Calculated properties

formula & symmetry & system & functional & remark & result \\
\hline
amorphous In-Ga-Zn oxide (In:Ga:Zn = 1:1:2) & - & In atom (neighbours O at 2.04, 2.12, 2.13, 2.30, 2.36 and 2.38 Å; nearest metal Zn at 2.99 Å; 3.72 Å from the defect) at an O vacancy (charge +1; the missing O was bonded to 1 In and 3 Zn; nearest metals Zn at 1.9 Å, In at 1.9 Å, Zn at 2.3 Å, Zn at 2.5 Å and Zn at 3.5 Å) & HSE06 on r²SCAN geometries & a learned potential made the glass; this form is never the stable one in HSE06 & atomic s spin population ρs in the PAW sphere 0.001 electrons; atomic p spin population (PAW sphere) 0.000 electrons; atomic d spin population ρd within the PAW radius 0.001 electrons \\
clean Ru(0001) vs. SiOCH modelled as methylated a-SiO2 with 2.8 Si-CH3/nm² and 1.4 OH/nm² & - & initial uptake of bis(cyclopentadienyl)ruthenium after the inhibitor bis(dimethylamino)dimethylsilane (100 Pa; a full layer wherever it stays), at 10 Pa precursor & transition-state theory on r²SCAN+rVV10 (no better than guessing on published processes) & this method missed its lab check on sticking probabilities; first steps on ideal surfaces, not a film's selectivity; one patch of a glass that a learned potential made; the slab may have a lower form; this approach missed its lab check on selectivity; uptake on Ru(0001) may be too high & log10 of the uptake rate ratio of Ru(0001) to SiOCH at 150 °C 20.7; log10 of the uptake rate ratio of Ru(0001) to SiOCH at 250 °C 15.8; log10 of the uptake rate ratio of Ru(0001) to SiOCH at 350 °C 12.5 \\
amorphous TiO2 with 4.1×10¹⁴ OH/cm² & - & reaction O-H* + Ru(tmm)(CO)3 → O-Ru(CO)3(tmm·H)* (Ru(tmm)(CO)3 = tricarbonyl(trimethylenemethane)ruthenium) at a full inhibitor layer of ethanol (bound by EtOH + OH* → C2H5O* + H2O; 4.1 per nm²), less one molecule per cell,, 10 Pa gas pressure, 1.46 nm² cell & transition-state theory on optB88-vdW//r²SCAN+rVV10 & not checked against measurements; one patch of a glass that a learned potential made; the product can fall back, so it assumes a further step that takes 1 s; with estimated vibrations & log10(net TOF / s⁻¹) at 150 °C, without competing reactions -7.9; log10(net TOF / s⁻¹) at 250 °C, without competing reactions -8.9; log10(net TOF / s⁻¹) at 350 °C, without competing reactions -9.7 \\
gas-phase reaction Ru(CO)4 → Ru(CO)3 + CO & - & - & optB88-vdW//PBE0-D3(BJ) & not checked against measurements & molar enthalpy of reaction at 298 K 177.9 kJ mol⁻¹ \\
PtCl2(CO) + CO⁺ product channel in the gas-phase dissociation of PtCl2(CO)2⁺ & - & - & ωB97M-V//ωB97X-D3(BJ) & not checked against measurements & dissociation energy D_0 6.23 eV \\
CHOH on Si/Ti-terminated Ti5Si3(0001) & - & - & rev-vdW-DF2 & this method missed its lab check; the program warned about an electronic state & reaction energy to form it from the gases CH4, H2O and H2 0.32 eV \\
Si0.5Ge0.5(100)(2×1) with two F per dimer (one on each atom) & - & etch step (*Ge)(*Si)SiF2 + HF(g) → (*Ge)SiF3 + *SiH (HF breaking the Si-Si back bond; once the site has reacted with 1 F2), at the Si that starts bonded to F at 1.59, F at 1.59, Si at 2.34 and Ge at 2.38 Å, whose 2.34 Å bond breaks, 1.22 nm² cell & r²SCAN+rVV10 & one random arrangement of the alloy & transition-state shift in the cell's outward dipole moment, referenced to the surface before the step 0.02 e Å; Hirshfeld (stockholder) charge of the reacting fluorine atom in the activated complex -0.05 e; Hirshfeld (stockholder) charge of the reacting hydrogen atom in the activated complex 0.08 e; dipole change Δμ per cell along the outward surface normal (adsorbed-product state minus starting surface) -0.01 e Å \\
amorphous InGaZnO4 (a-InGaZnO4) & - & O atom (bonded to 1 In, 1 Ga and 1 Zn; 3.00 Å from the defect) at interstitial H (charge -1; as a hydroxyl; nearest metals Ga at 2.5 Å, Ga at 2.7 Å, In at 2.7 Å, Zn at 2.7 Å and Ga at 2.8 Å) & r2SCAN & such values missed their lab check; a learned potential made the glass; it may ionize in a larger cell; metals trap two of the electrons, and in HSE06 such forms are almost never as stable as charge +1; includes a lasting rearrangement of the glass & ¹⁷O quadrupolar coupling constant C_Q 4.37 MHz; asymmetry parameter η of the electric field gradient tensor 0.88 \\
layer-ordered wurtzite AlN with La on 8.33% of cation sites, all in every second (0001) cation layer & - & σ = 0, Al44La4N48 supercell & r²SCAN+rVV10 & this method missed its lab check & thickness-extensional coupling factor squared, k_t² 4.5 % \\
isolated neutral Nb–Tl atom pair & - & lowest-energy state found, with respect to the isolated atoms & scalar-relativistic r²SCAN & not checked against measurements; lacks spin-orbit coupling, which matters here & pair potential V(r) at r = 1.1 Å 182.1 eV; pair potential V(r) at r = 1.2 Å 120.5 eV; pair potential V(r) at r = 1.3 Å 81.01 eV; pair potential V(r) at r = 1.4 Å 54.64 eV; pair potential V(r) at r = 1.5 Å 36.86 eV; pair potential V(r) at r = 1.6 Å 24.77 eV \\
Σ3 (77-5)//(-1 -1 11) asymmetric [1-10] tilt boundary of a rock-salt TiN bicrystal & - & - & r2SCAN & - & largest interstitial void radius, measured to the nearest nucleus 2.00 Å \\
indium gallium oxide (amorphous, 1 In per 2 Ga) & - & O atom (bonded to 2 In and 2 Ga; 3.08 Å from the defect) at an O vacancy (charge 0; the missing O was bonded to 2 In and 1 Ga; nearest metals Ga at 1.6 Å, In at 1.9 Å, In at 2.4 Å, Ga at 3.0 Å and Ga at 3.4 Å) & HSE06 on r²SCAN geometries & such values missed their lab check; a learned potential made the glass & ¹⁷O quadrupolar coupling constant C_Q -2.16 MHz \\
silanol-terminated SiO2 (α-cristobalite, (101) face) with 4.9 single ≡Si–OH sites per nm² & - & Hf atom (in C2H7HfO3; bonded to 3 O, and to 2 O of the surface) of the adsorbed product of the step O-Hf(OMe)3* + H2O → O-Hf(OH)(OMe)2* + MeOH (earlier: Hf(OMe)4 monomer binds at O-H and loses OMe as MeOH), coverage 0.61 × 10¹⁴ cm⁻² & PBEsol ΔSCF on r²SCAN+rVV10 geometries & not checked against measurements; the product may have lower forms; less sure for a transition metal in a compound & core-level Hf 4f7/2 binding-energy shift (relative to Hf bonded to 4 O in gaseous Hf(OMe)4) 0.84 eV \\
RuAl (CsCl prototype), Σ5 (310)[001] symmetric tilt GB, Mn on Ru site & - & area per solute atom of 0.84 nm² & r2SCAN & not checked against measurements; the host has moments that may be an artifact & change in Griffith work of interfacial separation per solute atom (Rice-Wang, negative if embrittling), solute at the energetically preferred site on either fracture surface -1.02 eV; ΔW_sep (solute at its lowest-energy fracture-surface site) -0.19 J m⁻²; surface segregation energy from a substitutional site in bulk RuAl, solute at its most stable site on either fracture surface (negative if bound) -1.42 eV \\
reaction NH3* + F* → NH2* + HF* on Al-terminated Al3Ta(110) & - & - & harmonic transition-state theory on optB88-vdW//rev-vdW-DF2 & the same calculation in rev-vdW-DF2 missed its lab check on barriers; a lower minimum lies just before the saddle & log10(kf/s⁻¹) at 200 °C, per site at unit coverages -2.2; log10(kf/s⁻¹) at 300 °C, per site at unit coverages 0.4; log10(kf/s⁻¹) at 400 °C, per site at unit coverages 2.2 \\
ligand-exchange pathway from WOCl4 + BH3 to WH(O)Cl3 + BH2Cl in the gas phase & - & - & ωB97M-V//ωB97X-D3(BJ) & not checked against measurements & enthalpy change from reactants to products at 298 K -28.4 kJ mol⁻¹; ΔGr at 1 bar and 100 °C -40.6 kJ mol⁻¹; ΔGr at 1 bar and 200 °C -43.9 kJ mol⁻¹; ΔGr at 1 bar and 300 °C -47.0 kJ mol⁻¹; ΔGr at 1 bar and 400 °C -50.2 kJ mol⁻¹ \\
ZrO2:Sr (Pca2₁, 3.12% cation-site substitution, 1.56% of O sites vacant for charge balance) & - & (111) thin film under -3% biaxial strain, one quasirandom Zr31SrO63 supercell & r2SCAN & not checked against measurements & theoretical electronic band gap (counting any defect levels) 4.03 eV \\
indium gallium oxide (amorphous, 1 In per 1 Ga) & - & O atom (bonded to 1 In and 2 Ga; 1.50 Å from the defect) at interstitial H (charge +1; as a hydroxyl; nearest metals Ga at 2.4 Å, Ga at 2.5 Å, In at 2.5 Å, In at 2.6 Å and Ga at 3.1 Å) & r2SCAN & not checked against measurements; a learned potential made the glass; without the cell's charged background, about 0.2 eV higher per unit of positive charge; with the core hole its sign may differ & initial-state O 1s core-level shift (CLS) from the mean O binding energy in the defect-free film 0.32 eV; O 1s binding energy shift in the initial-state approximation, relative to the same atom without the defect 0.34 eV \\
the reaction SiI3OC(CH3)(CHC(CH3)(O))* → acac* + SiI3* on Si-terminated CoSi2(111) & - & acac: acetylacetonate & rev-vdW-DF2 & this method missed its lab check; only an estimate, as no saddle converged & Ea,app (from the gas-phase reactant) -0.80 eV \\
H-passivated Si(001)-(2×1) with +3.0% biaxial in-plane strain & - & reaction Si2H6(g) + H* → SiH3* + SiH4(g) (exchange with a surface group; the molecule's Si atom gives one of its own H atoms to the leaving group, and takes the surface's) at a surface Si atom, surface cell area 2.51 nm² & HSE06-D3(BJ)//r²SCAN+rVV10 & not checked against measurements & E_ads before reaction (negative = bound) -0.55 eV; E(separated products) − E(separated reactants) -0.39 eV; ΔE_rxn from the separated reactants to the adsorbed products, prior to desorption -0.70 eV; desorption energy of the gas-phase product 0.32 eV \\
gas-phase dissociative electron attachment e⁻ + SiHMeCl2 → SiHMeCl + Cl⁻ & - & - & r²SCAN-D4//ωB97X-D3(BJ) & not checked against measurements & thermodynamic threshold energy at 0 K 1.16 eV \\
C2H2 bound to the silicon-terminated (10-11) face of hexagonal-phase MoSi2 & - & - & detailed balance with unit sticking on rev-vdW-DF2 & this method missed its lab check on binding energies & lg(k_des/s⁻¹) at T = 200 °C -11.0; lg(k_des/s⁻¹) at T = 300 °C -6.0; lg(k_des/s⁻¹) at T = 400 °C -2.6 \\
fcc Ag (bottom) / fcc Rh (top) interface on (111) planes & - & lower crystal first, 13:16 ratio of surface cells, max. strain 1.4%, 14° between close-packed directions of adjacent crystals & r²SCAN + Landauer transport & this method missed its lab check; an idealized interface; it has moments that may be an artifact & RA 0.576 fΩ m²; mean electron reflection probability for incidence from the lower Ag 16.2 %; average reflection probability R for electrons incident from the upper Rh side 67.5 %; Landauer conductance per unit area 0.7260 ×10¹⁵ S/m² \\
Si vacancy on Ni/Si-terminated fluorite NiSi2(110) & - & unreconstructed & PBEsol & not checked against measurements; which defect holds an off-stoichiometry is unsure; this ideal face wouldn't be stable in equilibrium & effective formation energy with chemical potentials set by the stoichiometric bulk crystal at 300 °C 1.13 eV \\
the gas-phase dissociation LaCl2(OiPr) → LaCl(OiPr) + Cl & - & - & B2GP-PLYP-D3(BJ)//ωB97X-D3(BJ) & not checked against measurements & dissociation energy at 0 K 5.23 eV \\
gaseous SnMe(OMe) & - & name: methoxo(methyl)tin & binary-encounter-Bethe (BEB) theory on Hartree-Fock orbitals with an ωB97M-V threshold & not checked against measurements & maximum of the total ionization cross section σ_ion(E) for electron collisions 11.5 Å²; electron energy at the ionization cross section maximum 70 eV \\
phosphosilicate glass with one P to eight Si (modelled as Si32P4O74) & - & one NH3 molecule, at one cell's lowest site, centred 2.26 Å from the nearest atom of the undisturbed glass, closest contact N to Si 2.00 Å & r²SCAN+rVV10 & not checked against measurements; the glass is a bond-switching model & solution energy (relative to the free gas, negative if bound) -0.79 eV; zero-point vibrational energy (ZPVE) correction to the solution energy 0.16 eV \\
ScAl7N8 & Cm & H on N's site, an ordered alloy, on the 4b site with 3 Al + 1 Sc neighbours at a mean 1.91 Å & HSE06 & the host's gap may be too narrow & (-/0) charge transition level above the VBM 4.14 eV; (-/0) charge transition level below the CBM 1.24 eV; (2-/-) charge transition level above the VBM 4.77 eV; (2-/-) charge transition level below the CBM 0.61 eV \\
isolated neutral Be–Ru atom pair & - & lowest state found, V(r)/(Z_1Z_2e²/4πε_0r) & scalar-relativistic r²SCAN & not checked against measurements & φ(r = 0.125 Å) 0.402; φ(r = 0.15 Å) 0.349; φ(r = 0.2 Å) 0.273; φ(r = 0.25 Å) 0.221; φ(r = 0.3 Å) 0.179; φ(r = 0.35 Å) 0.143 \\
8-formula-unit perovskite SrHfO3 cell containing 2 Sc in place of Hf and 1 vacant O site & - & min-energy config. found, stress = 0, SG Pm & HSE06 on r²SCAN+rVV10 geometries & not checked against measurements & theoretical electronic band gap 4.55 eV \\
hydroxylated α-Al2O3(0001), with 15.3 bridging OH per nm² & - & O atom (in a molecule with no bond to the surface; bonded to H and C; donating an H bond to O) of intact adsorbed HCOOH, coverage 0.73 per nm² & HSE06 ΔSCF on r²SCAN+rVV10 geometries & not checked against measurements & BE(O 1s) − BE(O 1s of O bonded to H and C in gaseous HCOOH) -2.99 eV \\
m-ZrO2(-111) hydroxylated with 4.5 bridging OH nm⁻² & - & reaction O-H* + MoCl5 → O-MoCl4* + HCl at a full inhibitor layer of trimethoxy(propyl)silane (bound by Si(nPr)(OMe)3 + H* → SiC5H13O2* + CH4O; 2.3 per nm²), 10 Pa gas pressure, 1.33 nm² cell & transition-state theory on rev-vdW-DF2//r²SCAN+rVV10 & not checked against measurements; a higher saddle may lie on the way; a product has no bond to the surface, and might desorb; a surface atom is drawn up, over an unknown barrier; from a constrained structure, not a true saddle; other bonds change too; with estimated vibrations & log10(net TOF / s⁻¹) at 250 °C, without competing reactions -25.6; log10(net TOF / s⁻¹) at 400 °C, without competing reactions -20.0; log10(net TOF / s⁻¹) at 550 °C, without competing reactions -16.4 \\